First-principles data

lead lanthanum telluride (PbLa₂Te₄) (space group I4̄2d), (110) slab by r2SCAN => surface energy 0.4 J/m²
intermetallic Mg₆Au (space group Cmcm), (111) slab by r2SCAN => surface energy 0.8 J/m²
HfTiN2 (space group P4/mmm), (001) surface by r2SCAN => surface energy 1.6 J/m²
YSc3Ni4 (space group R-3m), (0001) surface, no spin by r2SCAN => surface energy 1.4 J/m²